DFT results

Q: What does HSE give for a (10-10)-oriented surface of hexagonal RhSn (space group P6_3/mmc, hexagonal) (10.1 Å slab) (remark: doubtful)?
A: The E_vac − E_F is 4.2 eV.

Task: estimate the optB88-vdW result for a (101)-oriented surface of tetragonal HfTa4Si3 (space group I4/mcm, tetragonal) (9.0 Å slab).
Answer: E_vac − E_F 4.0 eV

Task: estimate the r2SCAN+rVV10 result for the (110) surface of Pd4AgO8 (space group C2/m) (5.2 Å film).
Answer: E_vac − E_F 6.3 eV

Q: What does r²SCAN give for a (001)-oriented surface of orthorhombic Ba3CaMg (space group Cmcm, orthorhombic) (9.3 Å slab)?
A: The E_vac − E_F is 2.5 eV.